EAM (force field) gives the neutral vacancy (Vac(Ag)) (site 2 of 2) in Ag [#12] (pure-element reservoirs, 27-atom supercell) an E_f of 1.0 eV. DFT-PBE gives a (11-20)-oriented wurtzite InN surface [#186] (t_film = 7.1 Å) an electron affinity (EA) of 4.9 eV. Measurements on InN (P63mc) find an electron affinity of 5.7 eV. PBEsol+D3 gives a (11-20)-oriented InGaP2 surface [#156] (t_film = 8.0 Å) (remark: doubtful: it includes the strain energy of another functional's geometry) a surface energy σ of 0.8 J m-2. DFT-r2SCAN gives a (11-20)-oriented In3Al2As5 surface [#160] (t_film = 8.4 Å) an ionisation energy of 5.3 eV.